Calculated properties

Task: estimate the r2SCAN0 result for trigonal Ga5InP4Sb2 (space group P3m1).
Answer: calculated direct gap E_g,dir 1.097 eV

Task: estimate the TPSS result for cubic vanadium(IV) oxide (VO2) (space group Pa-3) (in the unit cell of SnO2).
Answer: DOS within ~0.4 eV of E_F 0.629 states/eV per atom, spin polarization P close to the Fermi level 99.69 % and largest on-site spin moment 1.209 Bohr magnetons